Si(001)–SiO2 interface, Si atom (bonded to 1 P at 2.29 Å and 3 Si at 2.34 to 2.41 Å; bonded to the added P; 1.9 Å into the Si from the interface) at a Si dangling bond (backed by three Si, a model of the Pb1 centre) with P in place of the Si (charge 0; 0.6 Å into the Si from the interface) in a stack by HSE06 ΔSCF (remark: atoms' shifts narrowly missed their lab check; one small model of the interface; the frozen core made Si's shifts 12% too large in test molecules) => Si 2p binding energy minus its mean over interior atoms of the silicon without the defect 0.32 eV